DFT results

At the r2SCAN meta-GGA level, Cu3Te2S2 (C2/m) shows a Fermi-level DOS including spin-orbit effects of 0.50 per eV per atom.

At the r2SCAN meta-GGA level, Al3PtCa2 (R-3m) shows a bulk modulus of 83 GPa.

According to r2SCAN+U+rVV10 shifted to the HSE06 gap, MnCsSbCl6 (P312) has a direct absorption onset at α = 1 μm⁻¹ of 4.33 eV, a calculated energy difference ΔE (absorption onset minus band gap) of 0.02 eV, a direct absorption onset at α = 10 μm⁻¹ of 4.42 eV, a direct absorption coefficient at 589 nm of 0.00 per μm and a maximum theoretical PV efficiency for a 0.5-micrometer-thick absorber (direct absorption only) of 0.0 %.

At the r2SCAN meta-GGA level, Rh2NiMgN (P4/mmm) shows an absorption cross section per particle volume (C_abs/V) for a small sphere immersed in water, 400 to 700 nm of 25 μm²/μm³ and an absorption cross section per particle volume (C_abs/V) for a small sphere immersed in water, 700 to 1350 nm of 5.0 μm²/μm³.

According to r2SCAN meta-GGA, Ra2LuRuO6 (Fm-3m) has a principal component of the electric field gradient at the ruthenium site of 0.03 ×10²¹ V/m², an asymmetry parameter of the electric field gradient at Ru of 0.00, a magnitude of C_Q(Ru) of 0.332 MHz, a highest Ru NQR frequency of 0.100 MHz, a principal component of the electric field gradient at the oxygen site of 6.45 ×10²¹ V/m² and an asymmetry parameter of the electric field gradient at O of 0.02.

According to r2SCAN+rVV10, YbRbCl3 (P63/mmc) has an effective mass of holes in the c direction of 16 mₑ.

According to r2SCAN+rVV10, NpNa2KCl6 (R3) has a Np-projected spin moment magnitude from a calculation with spin-orbit coupling of 3.56 μB and a total m_s (with SOC) of 3.88 μB per formula unit.

According to r2SCAN meta-GGA, K3ScIn2O6 (C2/m) has an average volume per atom of 14 Å³/atom.

At the r2SCAN meta-GGA level, Ga2Sr3 (C2/c) shows a Sr 4d PDOS at E_F (states/eV/Sr atom) of 0.51, a Ga 4s PDOS at E_F (states/eV/Ga atom) of 0.020 and a Ga 4p PDOS at E_F (states/eV/Ga atom) of 0.70.

According to r2SCAN meta-GGA, PdMg4La (Pmma) has a shortest Mg–Pd bond length of 2.68 Å and a shortest La–Pd bond length of 2.98 Å.

At the r2SCAN+rVV10 level, CaLa3As4 (Pm-3m) shows an occupied As 4p band centre relative to E_F of -1.09 eV.

At the r2SCAN meta-GGA level, Sn4Ag4Sr3 (Immm) shows an electron occupation of the 4d subshell per silver atom of 9.8, an occupied Ag 4d band centre relative to E_F of -5.00 eV, an electron occupation of the 5s subshell per tin atom of 1.6, an occupied Sn 5s band centre relative to E_F of -7.34 eV, an electron occupation of the 5p subshell per tin atom of 3.6 and an occupied Sn 5p band centre relative to E_F of -2.02 eV.

According to r2SCAN+rVV10, Rb2PoBr2Cl4 (I4/m) has an average volume per atom of 32 Å³/atom.

At the r2SCAN meta-GGA level, IrCr3V4 (P4/mmm) shows a V-projected spin moment magnitude from a calculation with spin-orbit coupling of 1.04 μB, an Ir-projected spin moment magnitude from a calculation with spin-orbit coupling of 0.23 μB and a total m_s (with SOC) of 0.69 μB per formula unit.

According to r2SCAN+rVV10, AuAgBaGeSe4 (C2) has an electron occupation of the 4d subshell per silver atom of 9.8, a silver 4d band centre (filled states only, valence band top at zero) of -4.38 eV, an electron occupation of the 5p subshell per barium atom of 6.0, a barium 5p band centre (filled states only, valence band top at zero) of -13.88 eV, an electron occupation of the 5d subshell per gold atom of 9.6 and a gold 5d band centre (filled states only, valence band top at zero) of -4.10 eV.

According to r2SCAN meta-GGA, Ru3Ta2Li (P4/mmm) has a magnitude of C_Q(Ta) of 541 MHz and a highest Ta NQR frequency of 116 MHz.

At the r2SCAN+rVV10 level, Ba3P2Se8 (P-3m1) shows a shortest P–Se bond length of 2.16 Å and a shortest Ba–Se bond length of 3.17 Å.

According to r2SCAN+U+rVV10, Fe3KCl8 (C2/m) has a net magnetization of 0.4 μB/atom.

According to r2SCAN+rVV10, Ga2TeS2 (Cc) has an E_form of -0.6 eV per atom.

At the r2SCAN+rVV10 level, C13H18N4O2 (P-1) shows a m_e* of 9.50 mₑ.

At the r2SCAN+U level, RhFe2O6 (P42/mnm) shows a d ln M/d ln V of 0.44 and a bulk modulus of 201 GPa.

At the r2SCAN meta-GGA level, WCa3O6 (R-3) shows an electron occupation of the 5d subshell per tungsten atom of 3.0, a tungsten 5d band centre (filled states only, valence band top at zero) of -3.78 eV, an electron occupation of the 2p subshell per oxygen atom of 5.1 and an oxygen 2p band centre (filled states only, valence band top at zero) of -1.69 eV.

At the r2SCAN meta-GGA level, NbTi4N5 (C2/m) shows an absorption cross section per particle volume (C_abs/V) for a small sphere immersed in water, 400 to 700 nm of 47 μm²/μm³ and an absorption cross section per particle volume (C_abs/V) for a small sphere immersed in water, 700 to 1350 nm of 1.4 μm²/μm³.

According to r2SCAN meta-GGA, Zn2Ir4Ba3 (C2/m) has an E_form of -0.3 eV per atom.

According to r2SCAN meta-GGA, BaAgSe2O8 (P-1) has a shear modulus G of 21.1 GPa, an elastic modulus (E) of 54.9 GPa, a Poisson ratio of 0.30, a volumetric mass density of 4.99 g/cm³, a bulk modulus of 43.0 GPa and a universal anisotropy factor A_U of 1.9.

According to r2SCAN meta-GGA, LaMgAu4Zn2 (R-3m) has a width of the hyperbolic frequency range of 0.00 eV and an average interband ε₂ between 800 and 2500 nm of 47.

At the r2SCAN meta-GGA level, PaSc2NaS6 (R3) shows a m_e* of 10.00 mₑ.

At the HSE06 hybrid DFT level, C10H11N3O5 (P-1) shows a calculated energy gap of 3.3 eV.

According to r2SCAN+rVV10, C6H4PbS2 (P21/c) has an electron occupation of the 3p subshell per sulfur atom of 4.4 and a sulfur 3p band centre (filled states only, valence band top at zero) of -2.84 eV.

At the r2SCAN+rVV10 level, La4Ca2Sb3N2 (I4/mmm) shows a shortest Ca–N bond length of 2.38 Å, a shortest La–N bond length of 2.50 Å, a shortest Ca–Sb bond length of 3.18 Å and a shortest La–Sb bond length of 3.35 Å.

At the r2SCAN meta-GGA level, SnIr2Sr2 (C2/c) shows a Sr 4d PDOS at E_F (states/eV/Sr atom) of 0.11, an Ir 5d PDOS at E_F (states/eV/Ir atom) of 0.15, a Sn 5s PDOS at E_F (states/eV/Sn atom) of 0.013 and a Sn 5p PDOS at E_F (states/eV/Sn atom) of 0.23.

At the r2SCAN meta-GGA level, Ca3Al2N4 (Pnnm) shows an effective mass of holes in the c direction of 0.49 mₑ, an effective hole mass parallel to a of 2.2 mₑ and a m_h* along b of 13 mₑ.